At the r²SCAN with HSE06 band edges level, Al on the Sn site (Al_Sn) in RbSn2(PO4)3 (No. 148) (site 6c at 0 0 0.15, in the growth that favours it most) (remark: further charges may be stable) shows a formation energy with the Fermi level at midgap of 0.72 eV.

At the r²SCAN+rVV10 with HSE06 band edges level, La on the Pb site (La_Pb) in β-PbO (No. 57) (in the growth that favours it most) shows a formation energy with the Fermi level at midgap of 0.73 eV.

According to r²SCAN with HSE06 band edges, Al on the Si site (Al_Si) in SrHfSi3O9 (No. 188) (in the growth that favours it most) (remark: further charges may be stable) has a formation energy with the Fermi level at midgap of 0.68 eV.

According to r²SCAN with HSE06 band edges, N on the O site (N_O) in Ge3O4 (No. 135) (site 8h at 0.1 0.62 0, in the growth that favours it most) (remark: further charges may be stable) has a formation energy with the Fermi level at midgap of 0.88 eV.

According to r²SCAN with HSE06 band edges, a vacancy on the O sublattice (V_O) in Ti2O(PO4)2 (No. 2) (site 2i at 0.13 0.78 0.98, in the growth that favours it most) has a formation energy with the Fermi level at midgap of 0.19 eV.

According to r²SCAN with HSE06 band edges, La on the Ba site (La_Ba) in Ba3MgSb2O9 (No. 194) (site 2b at 0 0 0.25, in the growth that favours it most) has a formation energy with the Fermi level at midgap of 0.39 eV.

According to r²SCAN with HSE06 band edges, antisite O on the N sublattice (O_N) in Al11O15N (No. 1) (in the growth that favours it most) (remark: further charges may be stable) has a formation energy with the Fermi level at midgap of -1.13 eV.

According to r²SCAN with HSE06 band edges, Hf on the Nb site (Hf_Nb) in Nb2O5 (No. 1) (site 1a at 0.94 0.35 0.53, in the growth that favours it most) (remark: further charges may be stable) has a formation energy with the Fermi level at midgap of 1.18 eV.

According to r²SCAN with HSE06 band edges, Si on the vanadium site (Si_V) in SrSnV2O8 (No. 15) (in the growth that favours it most) has a formation energy with the Fermi level at midgap of 1.60 eV.

At the r²SCAN with HSE06 band edges level, the B interstitial (B_i) in ZnInGaO4 (No. 160) (in the growth that favours it most) (remark: further charges may be stable) shows a formation energy with the Fermi level at midgap of -0.77 eV.

According to r²SCAN with HSE06 band edges, Mg on the Sc site (Mg_Sc) in YScO3 (No. 185) (in the growth that favours it most) has a formation energy with the Fermi level at midgap of -0.12 eV.

At the r²SCAN with HSE06 band edges level, La on the Ba site (La_Ba) in rhombohedral Ba2BiSbO6 (in the growth that favours it most) shows a formation energy with the Fermi level at midgap of 0.79 eV.

According to r²SCAN with HSE06 band edges, La on the Ba site (La_Ba) in BaTe4O9 (No. 15) (in the growth that favours it most) has a formation energy with the Fermi level at midgap of 0.63 eV.

According to r²SCAN with HSE06 band edges, Gd on the La site (Gd_La) in LaCuTeS (No. 14) (in the growth that favours it most) has a formation energy with the Fermi level at midgap of 0.09 eV.

At the r²SCAN with HSE06 band edges level, N on the O site (N_O) in MgAl2O4 (No. 63) (site 4a at 0 0 0, in the growth that favours it most) (remark: further charges may be stable) shows a formation energy with the Fermi level at midgap of 0.88 eV.

At the r²SCAN with HSE06 band edges level, Si on the Al site (Si_Al) in orthorhombic Al2Mo3O12 (in the growth that favours it most) (remark: further charges may be stable) shows a formation energy with the Fermi level at midgap of 0.82 eV.

At the r²SCAN with HSE06 band edges level, interstitial K in KCaF3 (Pnma) (in the growth that favours it most) (remark: further charges may be stable) shows a formation energy with the Fermi level at midgap of -1.02 eV.

According to r²SCAN with HSE06 band edges, Fe on Mg's site in β-MgMoO4 (C2/m) (site 4i at 0.2 0 0.36, in the growth that favours it most) has a formation energy with the Fermi level at midgap of -0.12 eV.

At the r²SCAN+rVV10 with HSE06 band edges level, a La self-interstitial (La_i) in LaYTe3 (No. 63) (in the growth that favours it most) (remark: further charges may be stable) shows a formation energy with the Fermi level at midgap of 1.57 eV.

According to r²SCAN+rVV10 with HSE06 band edges, Fe on Te's site in Bi6TeO12 (R-3) (in the growth that favours it most) (remark: further charges may be stable) has a formation energy with the Fermi level at midgap of 1.08 eV.

At the r²SCAN with HSE06 band edges level, Mn on Al's site in RbAlSiO4 (Pna21) (in the growth that favours it most) shows a formation energy with the Fermi level at midgap of 0.69 eV.

At the r²SCAN with HSE06 band edges level, La on Ba's site in Ba2CaTeO6 (Fm-3m) (in the growth that favours it most) (remark: further charges may be stable) shows a formation energy with the Fermi level at midgap of 0.55 eV.

According to r²SCAN with HSE06 band edges, a K substitutional on Ti in anatase TiO$_{2}$ (I4$_{1}$/amd) (at the allowed chemical potentials that minimize its formation energy) has a formation energy with the Fermi level at midgap of 6.28 eV.

According to r²SCAN with HSE06 band edges, a Nb self-interstitial (Nb_i) in ferroelectric LiNbO3 (in the growth that favours it most) has a formation energy with the Fermi level at midgap of -4.79 eV.